{"formula": "magnesium orthosilicate", "sg": "Fddd", "case": "(0 1 0) surface, t_film = 11.6 Å", "xc": "optB88-vdW", "ionization potential [eV]": 7.52}
{"formula": "lutetium oxyselenide", "sg": "P63/mmc", "case": "(11-20) surface, t_film = 5.6 Å", "xc": "vdW-DF-cx", "ionization potential [eV]": 4.91}
{"formula": "UOS", "sg": "P4/nmm", "case": "(100) surface, 5.6 Å film", "xc": "r2SCAN", "ionization potential [eV]": 4.63}
{"formula": "ZnPS3", "case": "V_P[0] defect in a sheet, 30-atom supercell", "xc": "HSE06", "remark": "doubtful", "ionization potential [eV]": 5.79}
{"formula": "Gd2S3-type yttrium oxide", "case": "(0 0 1) surface, t_film = 6.4 Å", "xc": "HSE06", "ionization potential [eV]": 8.27}
{"formula": "strontium indium nitride (SrIn2N2)", "sg": "P63/mmc", "case": "(11-20) surface, t_film = 3.5 Å", "xc": "HSE06", "ionization potential [eV]": 3.31}
{"formula": "magnesium lanthanum zirconium oxide (MgLa2ZrO6)", "sg": "P21/c", "case": "(0 1 0) surface, t_film = 5.8 Å", "xc": "HSE06", "ionization potential [eV]": 5.99}
{"formula": "FeCuCa2O3S", "sg": "P4/nmm", "case": "(1 0 0) surface, t_film = 7.5 Å", "xc": "HSE06", "ionization potential [eV]": 4.06}
{"formula": "sanguite (KCuCl3)", "sg": "P21/c", "case": "(010) surface, 13.7 Å film", "xc": "r2SCAN", "remark": "not the ground state", "ionization potential [eV]": 5.94}
{"formula": "magnesium sesquicarbide", "sg": "C2/m", "case": "(0 1 0) surface, t_film = 14.0 Å", "xc": "HSE06", "ionization potential [eV]": 4.57}
{"formula": "barium nickel germanide (BaNiGe)", "sg": "Cmce", "case": "(0 0 1) surface, t_film = 3.9 Å", "xc": "HSE06", "remark": "doubtful: this k-mesh is coarse for a metal", "ionization potential [eV]": 4.51}
{"formula": "In2SnTeO8", "sg": "Cmmm", "case": "(010) surface, 7.0 Å film", "xc": "HSE06", "ionization potential [eV]": 8.76}
{"formula": "PtHf2S3Se3", "sg": "Cm", "case": "2D slab, thickness 1 layer", "xc": "r²SCAN+D3(BJ)", "ionization potential [eV]": 5.95}
{"formula": "rock-salt lead polonide", "case": "(1 1 0) surface, t_film = 9.3 Å", "xc": "PBEsol", "ionization potential [eV]": 4.54}
{"formula": "Ba3In2Bi4 intermetallic", "case": "(010)-oriented film, ~7 Å thick, indexed on the ordered crystal's axes", "xc": "r2SCAN", "ionization potential [eV]": 3.40}
{"formula": "cadmium tin selenide (Cd3SnSe4)", "sg": "I-42m", "case": "(1 0 0) surface, t_film = 6.2 Å", "xc": "PBEsol", "ionization potential [eV]": 5.68}
{"formula": "ordered Cd0.5Hg0.5S", "sg": "P3m1", "case": "(11-20) surface, t_film = 8.3 Å", "xc": "r2SCAN", "ionization potential [eV]": 6.05}
{"formula": "tetragonal CsAuBr3 perovskite", "sg": "I4/mmm", "case": "(100) surface, 3.8 Å film", "xc": "HSE06@PBE", "ionization potential [eV]": 6.47}
{"formula": "InGeTe", "sg": "R-3m", "case": "2D slab, thickness 1 layer", "xc": "HSE06+D3(BJ)", "ionization potential [eV]": 5.49}
{"formula": "cesium palladium mercury chloride (Cs2PdHgCl6)", "sg": "I4/mmm", "case": "(1 0 0) surface, t_film = 14.8 Å", "xc": "PBEsol", "ionization potential [eV]": 6.01}
{"formula": "sodium scandium bromide (Na3ScBr6)", "sg": "P-31c", "case": "(0001) surface, t_film = 6.5 Å", "xc": "HSE12", "ionization potential [eV]": 7.49}
{"formula": "rubidium hexafluorohafnate", "sg": "P-3m1", "case": "(11-20) surface, t_film = 9.1 Å", "xc": "HSE06", "ionization potential [eV]": 9.72}
{"formula": "MgCdZn3Te5", "sg": "Imm2", "case": "(100) surface, 6.6 Å film", "xc": "LDA", "ionization potential [eV]": 5.36}
{"formula": "francium gold bromide (Fr5AuBr4)", "sg": "I4/mmm", "case": "(1 0 0) surface, t_film = 10.3 Å", "xc": "r2SCAN", "ionization potential [eV]": 4.50}